Calculated properties

[PBEsol] Rb2MnI4 in I4/mmm, -1.5% biaxial strain in the (001) plane: largest normal-mode wavenumber at the simulation cell's Brillouin-zone center = 161.4 cm^-1, largest atomic spin magnetic moment = 4.318 Bohr magnetons, energy relative to the unstrained structure = 1.700 meV atom⁻¹, average in-plane stress (tensile positive) = -0.461 GPa
[HSE06] Al₃Ga₅P₃As₄Sb in Pm: largest normal-mode wavenumber at the simulation cell's Brillouin-zone center = 446.4 cm^-1, ΔH_mix relative to Ga₈P₃As₄Sb (Pm) and Al₈P₃As₄Sb (Pm) = 7.295 meV atom⁻¹